We ran DD-PBE0 on HSE06 geometries on Ga on Ge's site next to N on Ge's site in diamond-cubic Ge in Fd-3m (at the measured lattice, charge -1, spin 1/2, about C3v symmetry, nucleus: Ge with 4 Ge at 2.44 to 2.50 Å, 2.5 Å from the atom with the most spin, mean of 6 alike) (remark: the cell is far too small for this state; sensitive to the k-mesh) and found that its net spin on the atom (in its Voronoi cell) is 0.019 electrons.
When the product complex of the gas-phase silylation MoCp2Cl2 + SiH4 → Mo(SiH3)CpCl2 + CpH (singlet state) is calculated with ωB97M-V//ωB97X-D3(BJ) (remark: not checked against measurements), the enthalpy at 298 K relative to the separated reactants is 51.0 kJ/mol.
When a V_O–F complex near the o-Hf₀.₅Zr₀.₅O₂(100)/a-SiO₂ interface (1.9 angstroms inside the SiO₂ (amorphous) from interface 1) is calculated with TASK (remark: one site in one model; the same calculation in HSE06 missed its lab check), the transition level above valence band of orthorhombic Hf0.5Zr0.5O2 (+1/-1) is 2.75 eV.
When an In atom (bonded to 5 O; 3.74 Å from the defect) at interstitial H (charge -1; as a hydroxyl; nearest metals Zn at 2.5 Å, In at 2.7 Å, In at 2.9 Å, In at 2.9 Å and In at 3.1 Å) in a-InZnO (In:Zn = 5:1) is calculated with LAK on r²SCAN geometries (remark: such values missed their lab check, which had only other elements; a learned potential made the glass; it may ionize in a larger cell; metals trap two of the electrons, and in HSE06 such forms are almost never as stable as charge +1; includes a lasting rearrangement of the glass), the quadrupole coupling C_Q of ¹¹⁵In is 230 MHz.
We ran ωB97M-V/C-PCM//B3LYP-D4 on HF attack on a Si(OH)₂F-OSiH₃ cluster representing SiO₂ with Si–O bond rupture in aqueous medium (microsolvated by 4 extra waters, 1 mol/L etchant, associative route) (remark: this method missed its lab check) and found that its Gibbs energy of the reactant complex relative to the separated reactants (25 °C) is 38.3 kJ/mol, its Gibbs energy of the first transition state relative to the separated reactants (Si-F forms, 25 °C) is 49.6 kJ/mol, its Gibbs energy of the first intermediate relative to the separated reactants (adduct, 25 °C) is 24.6 kJ/mol, its Gibbs energy of the second transition state relative to the separated reactants (H transfer, 25 °C) is 47.6 kJ/mol, its Gibbs energy of the second intermediate relative to the separated reactants (adduct, 25 °C) is 37.8 kJ/mol and its Gibbs energy of the product complex relative to the separated reactants (25 °C) is 18.5 kJ/mol.
We ran PBEsol on rescaled r²SCAN geometries on one P atom captured by the Os monovacancy in OsAl in Pm-3m (P with 7 Os and 4 Al neighbors, one Al leaving its site to form the antisite Al_Os) (remark: not checked against measurements) and found that its binding energy of interstitial P to the vacancy (positive if they attract, without zero-point energy) is 4.92 eV and its binding energy of interstitial P to the vacancy (positive if they attract, with zero-point energy from r2SCAN) is 4.96 eV.
We ran r²SCAN with a full core hole on the O atom (of those within 4 Å) whose 1s level changes most at an O vacancy (charge 0) in a-InZnO (In:Zn = 1:2) (remark: such values missed their lab check; a learned potential made the glass; some sites may ionize in a larger cell; some sites aren't minima in HSE06; some sites include a lasting rearrangement of the glass) and found that its onset of the O K-edge absorption (where the cross-section reaches 0.25 Mb, with 1 eV broadening, calibrated to ZnO's measured peak, mean over the 9 sites where it's bonded to 1 In and 3 Zn) is 531.68 eV, its centroid of the O K-edge absorption (over 528 to 548 eV, with 1 eV broadening, calibrated to ZnO's measured peak, mean over 26 sites) is 538.47 eV, its centroid of the O K-edge absorption (over 528 to 548 eV, with 1 eV broadening, calibrated to ZnO's measured peak, lowest of 26 sites) is 538.15 eV, its centroid of the O K-edge absorption (over 528 to 548 eV, with 1 eV broadening, calibrated to ZnO's measured peak, highest of 26 sites) is 538.79 eV, its scatter (1σ) of the centroid of the O K-edge absorption (over 26 sites) is 0.19 eV and its centroid of the O K-edge absorption (over 528 to 548 eV, with 1 eV broadening, calibrated to ZnO's measured peak, mean over the 8 sites where it's bonded to 2 In and 2 Zn) is 538.38 eV.
We ran PBEsol ΔSCF on r²SCAN+rVV10 geometries on a B atom (in B2H6; bonded to 4 H) of reacted B2H6 (rearranged) on clean (10-10) surface of GaN (1.01 nm⁻² coverage) (remark: not checked against measurements; other products may be lower) and found that its core-level B 1s binding-energy shift (relative to B bonded to 4 H and B in gaseous B2H6) is -2.82 eV.
We ran RPBE//r²SCAN+rVV10 on the reaction SiH3(NiPr2) → SiH3* + NiPr2* (dissociative adsorption) on bare Ta(110) surface (in-plane supercell area 1.23 nm²) (remark: r2SCAN+rVV10 missed its lab check on barriers; a barrierless path may exist; a lower path may exist; other bonds change too) and found that its reverse barrier is 1.22 eV.
We ran r²SCAN+rVV10 on the reaction Si-Si + NH3 → Si-NH2 + H-Si of one molecule with one Si-Si bond in silicon-rich a-SiN:H ([H] = 13 at.%, cell composition Si₅₂N₅₆H₁₆) (local geometry of one site picked for a low-lying saddle point: 2.6 Å bond from the attacked Si (bound to 2 N, 2 Si) to the leaving Si (bound to 1 N, 3 Si, angles to the bond 109°, 112° and 126°)) (remark: the glass is a bond-switching model) and found that its zero-point correction to the energy of the molecule beside the bond before it reacts (relative to the free gas and the empty glass) is 0.12 eV and its zero-point correction to the reaction energy (from the free gas and the empty glass) is 0.04 eV.
We ran HSE06 hybrid DFT on a Si vacancy near the interface of Si2N2O on Si(001) (7.8 Å into the Si from interface 1, at a site bonded to 4 Si) (remark: one site in one model) and found that its net spin moment (charge state +1) is 1 μB, its shortest distance across the vacancy, Si-Si (charge state +1) is 2.90 Å and its largest Hirshfeld spin of one atom, on Si (charge state +1) is 0.46 μB.
We ran HSE06 hybrid DFT on N on P's site next to O on P's site in zinc-blende GaP in F-43m (charge 0, spin 1/2, about Cs symmetry, nucleus: Ga with 1 N at 2.02 Å and 3 P at 2.38 to 2.40 Å, 3.35 Å from the atom with the most spin) (remark: the isotropic part lacks core polarization) and found that its principal ⁶⁹Ga hyperfine value (smallest in size) is 89.7 MHz, its principal ⁶⁹Ga hyperfine value (middle in size) is 91.0 MHz and its principal ⁶⁹Ga hyperfine value (largest in size) is 105 MHz.